| Formula | Space group | Method | Reflectance (450 nm) [%] | Reflectance (550 nm) [%] | Reflectance (633 nm) [%] | Reflectance (650 nm) [%] |
|---|---|---|---|---|---|---|
| SrCu₆Sb₂ | P4/mmm, tetragonal | r²SCAN | 41 | 52 | 52 | 52 |
| Mg₂PtSi | P6₃/mmc, hexagonal | r²SCAN | 45 | 49 | 48 | 47 |
| Ti₆NiRh | I4/mmm, tetragonal | r²SCAN | 50 | 52 | 57 | 58 |
| AuSb₂ | P-3m1, trigonal | r2SCAN+rVV10 | 86 | 87 | 87 | 87 |
| millerite (NiS) | R3m, rhombohedral | r²SCAN | 52 | 54 | 58 | 59 |
| Mg₂PdPt₉ | P4/mmm, tetragonal | r²SCAN | 63 | 71 | 72 | 72 |
| Rh2InGa | P4/mmm | r²SCAN | 46 | 46 | 48 | 49 |
| Zr₂Pd₃Ga₄ | Cmce, orthorhombic | r²SCAN | 42 | 50 | 55 | 55 |
| AcNi₃Cu₂ | P6/mmm, hexagonal | r²SCAN | 52 | 58 | 57 | 58 |
| CaAg₈In₄ | I4/mmm, tetragonal | r²SCAN | 67 | 74 | 78 | 78 |
| La₄Ni₂In₅ | P2/m, monoclinic | r²SCAN | 51 | 55 | 58 | 59 |
| Ca₂Cu₄ZnGa₃ | P-4m2, tetragonal | r²SCAN | 68 | 74 | 72 | 73 |
| PtAu₃ | R-3m, rhombohedral | r²SCAN | 55 | 62 | 64 | 65 |
| Mg₂Pd₈Ga | C2/m, monoclinic | r²SCAN | 55 | 59 | 62 | 62 |
| VCrRh₂ | P4/mmm, tetragonal | r²SCAN | 67 | 68 | 69 | 69 |
| Ba2Ir3AgSn4 | P-4m2 | r²SCAN | 43 | 52 | 56 | 56 |